| compound | space group | system | functional | remark | result | experiment |
|---|---|---|---|---|---|---|
| BeCd4Zn3Te8 | Pm | - | r2SCAN meta-GGA | - | calculated band gap 1.7 eV | - |
| Sc2InN3 | P-3m1 | at 1.5 GPa | DFT (PBE) | without LO-TO splitting | highest zone-center phonon frequency 607 cm-1 | - |
| SrLaPd4As4 | C2/m | - | SevenNet-l3i5 (machine-learned potential) | - | volume 20 Å³/atom | - |
| ordered Ge0.75Si0.25 | R-3m | - | HSE03 | - | calculated smallest direct gap 0.844 eV | - |
| Sn2TiZrO6 | P4/mmm | - | SevenNet-l3i5 (machine-learned potential) | - | elastic constant C44 58.72 GPa; Poisson's ratio (Hill average) 0.306; longitudinal speed of sound in a polycrystal 6.684 km/s; transverse speed of sound in a polycrystal 3.536 km/s; elastic Debye temperature 493.7 K | - |
| ScSbTe3 | - | freestanding sheet | DFT (PBE) | - | hole mass (harmonic mean over directions) 0.915 m_e | - |
| cubic SrRuO3 | Pm-3m | - | WC | doubtful | net magnetic moment 0.3 μB/atom | SrRuO3 (orthorhombic): saturation moment per atom = 0.28 μB (low temperature) |
| SrZrO2Br2 | P4mm | - | PBE+D3(BJ) | doubtful | hole mass (harmonic mean over directions) 1.625 m_e | - |
| Ti2Nb2CN3 | Pmmm | -0.5% uniaxial strain along [010] | DFT (PBEsol) | - | volume 10 Å³/atom | - |
| ZrNb5 | P2/m | - | MACE-MPA-0 (machine-learned potential) | without LO-TO splitting | highest zone-center phonon frequency 172 cm-1 | - |
| BiScS3 | - | freestanding sheet | DFT (PBEsol) | - | electron affinity 4.5 eV | - |
| Pb4SSeTe2 | P2/m | - | PW91 | - | formation energy -0.5 eV/atom | - |
| IrAgCuIn | Pmmm | (001) plane strained biaxially by -2.25%, remaining dimensions unchanged | DFT (PBEsol) | - | density of states within about 0.2 eV of the Fermi level 0.243 states/eV per atom; mean Fermi velocity 7.247 10⁵ m/s; energy relative to the unstrained cell 22.83 meV/atom | - |
| ZrPCl | P3m1 | -0.8% biaxial strain in the (0001) plane | PET-OMat-S+D3(BJ) (machine-learned potential) | - | volume 22 Å³/atom | - |
| GeBr4 | P-43m | +4.5% biaxial strain in the (001) plane, other dimensions held | DFT-LDA | - | energy relative to the unstrained cell 5.183 meV/atom; mean in-plane stress, positive in tension 0.486 GPa | - |
| CSi5 | P3m1 | - | DFT-LDA | doubtful: it includes the strain energy of another functional's geometry | formation energy 0.3 eV/atom | - |